| Compound | Space group | Case | Functional | Remark | Onset of the high-absorption region (α ≥ 10/μm) [eV] | Reflectivity at 589 nm [%] | 589 nm refractive index | Imaginary refractive index (589 nm) | 193 nm refractive index | Imaginary refractive index (193 nm) |
|---|---|---|---|---|---|---|---|---|---|---|
| AlSCl | R3m, no. 160 | under uniaxial strain of +1.6% in the [11$\bar{2}$0] direction, other dimensions fixed | rev-vdW-DF2 | - | 4.699 | 13.46 | 2.159 | 0.000 | 2.154 | 1.567 |
| GeHfO$_{3}$ | P4mm, no. 99 | - | HLE17 | - | 4.128 | 15.96 | 2.330 | 0.000 | 2.795 | 2.046 |
| AcLaBa$_{2}$O$_{4}$I$_{2}$ | Amm2, no. 38 | - | r²SCAN | - | 4.926 | 12.45 | 2.090 | 0.000 | 2.495 | 1.490 |
| InHg$_{2}$NaS$_{4}$ | Cm, no. 8 | - | GGA-PBEsol | - | 1.917 | 23.28 | 2.743 | 0.539 | 2.153 | 1.560 |
| InSnO3 | P-31m | -0.8% biaxial strain in the (0001) plane | mTASK | - | 3.795 | 10.01 | 1.925 | 0.000 | 1.831 | 0.640 |
| BiSF | P3m1, no. 156 | - | HSE06+D3 | doubtful: it relaxed to a cell whose proportions differ from the given one's by over 8% | 3.423 | 20.39 | 2.647 | 0.000 | 2.060 | 2.125 |
| tetragonal InTe | I4/mcm, no. 140 | under uniaxial strain of +2.4% in the [001] direction, other dimensions fixed | HSE | - | 1.946 | 39.08 | 4.255 | 0.568 | 1.116 | 2.196 |
| MgGeP2 | I-42d | - | MGGAC | - | 3.127 | 24.43 | 2.955 | 0.000 | 2.091 | 2.446 |
| TlKC$_{2}$O$_{6}$ | R$\bar{3}$, no. 148 | - | HSE | - | 4.629 | 7.610 | 1.762 | 0.000 | 1.654 | 0.499 |
| VBaSbO$_{6}$ | P312, no. 149 | keeping the BaTaSbO$_{6}$ lattice | DD-RSH-CAM | - | 4.772 | 10.95 | 1.989 | 0.000 | 1.363 | 0.650 |
| PdK$_{2}$F$_{3}$Cl | Amm2, no. 38 | - | LDA | - | 4.230 | 9.336 | 1.878 | 0.047 | 1.440 | 0.889 |
| C$_{2}$N$_{2}$Te | Cmce, no. 64 | - | HSE06+D3 | - | 5.096 | 7.818 | 1.776 | 0.000 | 1.984 | 0.561 |